Simulation summary

- MgO, As migration by the interstitial mechanism, rock-salt, charge +3: r²SCAN (remark: this method missed its lab check) 3D migration barrier 1.90 eV
- alpha-Ca<sub>2</sub>SiO<sub>3</sub>(OH)<sub>2</sub>, (100) facet, H termination above O, O (out of SiO), Si (out of SiO), Ca, O, OH and O, from the bulk band edges: HSE06 electron affinity 0.51 eV
- La<sub>4</sub>RuN (C2/m): r²SCAN+rVV10 exfoliation energy 69.4 meV Å⁻², energy of exfoliation 315 meV per atom, Fermi-level DOS of the isolated layer 0.94 per eV per atom, monolayer WF 3.07 eV, single-layer total magnetization 0.96 μB per formula unit
- Bi<sub>7</sub>Ta<sub>3</sub>O<sub>18</sub> (P1), Co<sub>Ta</sub> defect, under growth conditions most conducive to the defect, on the 1a site at (0.19, 0.84, 0.19): r²SCAN with HSE06 band edges (remark: further charges may be stable) defect formation energy E^f for a mid-gap Fermi level 0.30 eV
- CuMg5O6 (C2/m), (131) surface, ending in CuMg5O6 over CuMg5O6, from the bulk band edges: r²SCAN electron affinity 3.05 eV
- Y4Fe3B6 (C2/m), (001) surface, ending in Fe over 2 Y: r²SCAN vacuum work function 3.42 eV
- 2H delafossite AgAlO<sub>2</sub>, O<sub>i</sub> defect, chemical potential limit: equilibrium with host decomposition phases: r²SCAN with HSE06 band edges defect formation energy E^f for a mid-gap Fermi level 3.81 eV
- K<sub>2</sub>CdPb (Cmcm), (001) facet, K<sub>2</sub>Pb termination above Cd, from the bulk band edges: r²SCAN VBM depth below vacuum 2.80 eV